Simulation summary

- ordered YAl0.5Ga0.5O3 (space group R-3): DFT (PBEsol) electron effective mass m* 1.84 m_0
- PdSn4 (space group Ccce), (110) surface, 8.4 Å film: WC DOS within ~0.2 eV of E_F 0.450 states/eV per atom
- Ta2O5 (space group Pmmn), (010) facet, 19.5 Å thick layer: DFT-LDA (remark: doubtful: it includes the strain energy of another functional's geometry) surface formation energy 1.0 J m-2
- AgTe2Se (space group I4/mmm): PET-OMAD-S (machine-learned potential) θ_D^el 195.8 K
- ordered Hf0.25Ti0.75S2 (space group Cmmm): DFT (PBE) theoretical density 3.892 g/cc, mean nearest-neighbour (NN) spacing 2.389 Å, cell parameter a 8.400 Å, length of lattice vector b 8.417 Å, lattice constant c 6.982 Å, S–neighbour distance averaged over the 3 closest atoms 2.455 Å
- PtSmSi3 (space group I4mm): DFT (PBE) enthalpy of formation -0.8 eV per atom
- GeSi2 (space group P-3m1), neutral Ge interstitial, -1.2% biaxial strain in the (0001) plane (cubic {111}), 54-atom supercell, Ge-rich conditions: DFT-LDA (remark: doubtful: it includes the strain energy of another functional's geometry) defect formation energy 3.4 eV
- Ni2Co3Si10 (space group P-1), Mn substituting for Ni, substitution level 1/4: DFT-LDA (remark: doubtful) substitutional energy 1.2 eV
- CdSe, (110) thin film, ca. 9 Å thick, outermost selenium exchanged for tellurium: DFT (PBE) ionisation energy 5.2 eV
- HfSeTe (space group P-3m1), two-dimensional structure, layer count 4: PBE+D3(BJ) DOS within ~0.2 eV of E_F 0.214 states/eV per atom
- ordered GaTe0.5Se0.5 (space group R3m), two-dimensional structure, 1 ML: PBE+D3(BJ) (remark: doubtful) ionisation energy 5.4 eV
- B1 PbSe: DFT (PBE) (remark: doubtful: it includes the strain energy of another functional's geometry) enthalpy of formation -0.6 eV per atom [observed: formation enthalpy -99.5 kJ/mol (298.15 K, recalculated from 473-573 K data, electrochemical cell)]
- MoTaSe4 (space group Pmmn), two-dimensional structure, 1 ML: MACE-MPA-0 (machine-learned potential) (remark: doubtful: it includes the strain energy of another functional's geometry) enthalpy of formation -0.8 eV per atom
- ordered InSb0.25As0.75 (space group P-43m): r2SCAN+D4 (remark: doubtful) maximum zone-centre vibrational frequency of the computational cell 205.5 1/cm
- WZrN2 (space group P-6m2): DFT (PBE) DOS within ~0.4 eV of E_F 0.391 states/eV per atom
- Co3Ge2 (space group P-6m2), (11-20) facet, 3.9 Å thick layer: DFT (PBEsol) net spin moment 0.6 Bohr magnetons per atom
- Mo3TeSe5, sheet: WC (remark: doubtful) ionisation energy 5.1 eV
- NiCoFe2 (space group P4/mmm), (110) facet, 6.1 Å thick layer: DFT (PBEsol) DOS within ~0.2 eV of E_F 0.911 states/eV per atom, spin polarisation in the vicinity of the Fermi level -58.81 %, maximum local spin moment 2.880 Bohr magnetons
- Al9Ir2 (space group P21/c), (001) facet, 4.4 Å thick layer: DFT (PBE) surface formation energy 1.6 J m-2
- LiGeNbO5 (space group Pnma): mBJ calculated band-gap energy 4.4 eV
- Cd2HgS2Se (space group P3m1), (11-20) facet, 8.4 Å thick layer: r2SCAN+D3(BJ) conduction band minimum below the vacuum level 4.4 eV
- half-Heusler CoZrSb: r2SCAN meta-GGA electron effective mass m* 1.66 m_0
- Sn4Ni3 (space group C2/m), (001) facet, 14.9 Å thick layer: DFT-LDA mean nearest-neighbour (NN) spacing 2.524 Å, z_max − z_min of the slab's atomic positions 13.01 Å, shortest nearest-neighbor distance 2.436 Å
- GaCu2BS4 (space group I-4), (100) facet, 10.2 Å thick layer: PBE+D3(BJ) conduction band minimum below the vacuum level 4.5 eV
- TiMo2ReS8 (space group Pmm2): r2SCAN+D3(BJ) mean atomic volume 18 A^3/atom
- HgGeSe2 (space group Pmn21), (100) surface, 7.8 Å film: r2SCAN meta-GGA ionisation energy 5.7 eV
- FeSi-type AlPt, neutral Pt vacancy, Al-rich environment, 32 atoms per supercell: r2SCAN meta-GGA defect formation energy 0.0 eV
- Sc4FeCo3Rh4 (space group P2/m): DFT-LDA DOS within ~0.4 eV of E_F 1.077 states/eV per atom, spin polarisation in the vicinity of the Fermi level -18.20 %, maximum local spin moment 2.102 Bohr magnetons
- NiCoGeSi (space group Pmc21), (010) facet, 5.8 Å thick layer: r2SCAN meta-GGA vacuum work function 4.3 eV
- KCNS (space group Pbcm), O substituting for N, 1 in 8: DFT (PBEsol) calculated energy gap between occupied and unoccupied states 0.970 eV
- Cs2O (space group Pnnm): HSE06@PBE calculated largest spacing between adjacent energy levels near the Fermi level 2.417 eV, calculated energy gap between occupied and unoccupied states 2.417 eV [observed: Cs2O (R-3m): band gap 2.1 eV (n-type, approximate)]
- ordered Hf0.25Zr0.75O2 (space group I-42m), neutral Zr vacancy (site 1 of 2), supercell size: 24 atoms: DFT (PBEsol) total spin moment m_s of the cell 0.020 Bohr magnetons, maximum local spin moment 0.043 Bohr magnetons